Formula & Space group & Case & Method & Remark & Result \\
\hline
Si-I & - & pair made of a substitutional Se atom and a substitutional Bi atom, charge 0, spin 1/2, about C3v symmetry, nucleus: Si with 4 Si at 2.36 Å, 3.66 Å from the atom with the most spin, mean of 6 alike & HSE06 & probably depends on the cell's size & site spin magnetisation (Voronoi-cell integration) 0.013 electrons; PAW-sphere s spin population of the atom 0.002 electrons; site-projected net spin of p character (PAW sphere) 0.001 electrons; N$_d$↑ − N$_d$↓ in the atom's PAW sphere 0.001 electrons \\
4H-SiC & - & pair made of Sc incorporated on the Si sublattice and Sc incorporated on the Si sublattice, 4H polytype, charge -1, spin 1/2, on the quasi-cubic site of Si and the quasi-cubic site of Si, about C1 symmetry, nucleus: C with 4 Si at 1.89 to 1.92 Å, 3.04 Å from the atom with the most spin & r²SCAN on HSE06 geometries & - & site spin magnetisation (Voronoi-cell integration) 0.040 electrons \\
monoclinic HfO$_2$ & - & Rh incorporated on the Hf sublattice, charge +2, spin 3/2, about C1 symmetry, nucleus: Rh with 6 O at 1.85 to 2.13 Å, part of the defect and with the most spin & PBEsol on HSE06 geometries & a lower, rearranged state exists & site spin magnetisation (Voronoi-cell integration) 1.103 electrons \\
monoclinic ZrO2 & P21/c & Nb on Zr's site next to interstitial O, charge -2, spin 1/2, about C1 symmetry, nucleus: Nb with 8 O at 2.04 to 2.39 Å, part of the defect and with the most spin & DD-PBE0 on HSE06 geometries & - & site spin magnetisation (Voronoi-cell integration) 0.769 electrons \\
ordered Hf$_{0.5}$Zr$_{0.5}$O$_2$ & Pc & Zn incorporated on the Hf sublattice, polar orthorhombic phase, Hf and Zr in alternate (001) planes, charge -1, spin 1/2, about C1 symmetry, nucleus: Zn with 6 O at 2.09 to 2.26 Å, part of the defect, 2.09 Å from the atom with the most spin & HSE06 & this charge is never the stable one & site spin magnetisation (Voronoi-cell integration) -0.003 electrons; PAW-sphere s spin population of the atom -0.004 electrons; site-projected net spin of p character (PAW sphere) -0.004 electrons; N$_d$↑ − N$_d$↓ in the atom's PAW sphere 0.004 electrons \\